TiCr2 (space group Fd-3m), Be substituting for Cr, 1 in 16 by r2SCAN+rVV10 -> density of states within about 0.4 eV of the Fermi level 0.765 states/eV per atom
CrB-type MnB, point defect Fe_Mn, 1/12 substitution by DFT (r2SCAN) -> density of states within about 0.4 eV of the Fermi level 0.352 states/eV per atom, spin polarisation near the Fermi level 7.52 %, net spin moment of the cell 25.45 μB, largest spin moment on one atom 2.347 μB
L12 Rh3Ta, point defect Na_Ta, 1/8 substitution by DFT (PBEsol) -> density of states within about 0.4 eV of the Fermi level 0.715 states/eV per atom
PdCo3SiGe3 (space group Cm), Pt substituting for Pd, 1 in 4 by DFT (r2SCAN) -> density of states within about 0.4 eV of the Fermi level 0.517 states/eV per atom
AlCuIrTi (space group F-43m, #216) by DFT (r2SCAN) -> density of states within about 0.4 eV of the Fermi level 0.625 states/eV per atom
Al4Ru5Co3Ta4 (space group P-43m, #215) by hybrid DFT (HSE06) -> density of states within about 0.4 eV of the Fermi level 0.188 states/eV per atom, spin polarisation near the Fermi level 98.64 %, largest spin moment on one atom 1.516 μB
GaNiZr (space group P-62m, #189), point defect Hf_Zr, 1/9 substitution by hybrid DFT (HSE06) -> density of states within about 0.4 eV of the Fermi level 0.302 states/eV per atom
Al3PtTa2 (space group R-3m, #166), neutral point defect Pt_Ta, supercell of 24 atoms by DFT (r2SCAN) -> density of states within about 0.4 eV of the Fermi level 0.407 states/eV per atom